Calculated properties

1. trigonal ScInPbBr6 (P312): DFT-PBEsol θD^el 107.8 K
2. orthorhombic SrTaNO2 (Pmc21), -2% strain applied along the [010] axis: DFT-r2SCAN median optical excitation energy 6.477 eV, strain energy 4.419 meV atom⁻¹, σ (uniaxial, tension positive) -5.160 GPa
3. orthorhombic Cu2ZnPbS2Se2 (Fmm2): DFT-r2SCAN bulk modulus K 64 GPa
4. tetragonal PbZrN2 (I-42d): DFT-PBEsol volume 18 Å³/atom
5. C8H18N4O6 (P21/c), at 2 GPa: r2SCAN+D3(BJ) (remark: doubtful) orientationally averaged effective hole mass (harmonic average) 5.494 m_e
6. trigonal FeCoIn (P3m1): DFT (LDA) volume 13 Å³/atom
7. tetragonal RaCrS2 (P4/nmm): DFT (LDA) magnetization M 1.0 μB/atom
8. tetragonal PdCu (P4/mmm), at the lattice parameters of AuCu: DFT-HSE06 electronic DOS in a window of about ±0.2 eV centered on the Fermi energy 0.305 states/eV per atom, mean magnitude of the group velocity on the Fermi surface 10.09 10⁵ m/s
9. trigonal IrCu4Ag (P3m1): TPSS (remark: doubtful: it includes the strain energy of another functional's geometry) heat of formation 0.1 eV per atom
10. hexagonal Bi2Si3O9 (P63/m): HSE06+D3 theoretical E_gap 5.2 eV
11. Au4ZrS4 (I-42m): WC theoretical E_gap 0.0 eV
12. monoclinic HfZrTiTe6 (Cm): r2SCAN+D3(BJ) theoretical density 6.763 g/cc, mean nearest-neighbour distance 2.827 Å, a 15.02 Å, unit cell dimension b 3.907 Å, cell length c 9.517 Å, lattice parameter β (conventional cell) 107.8 degrees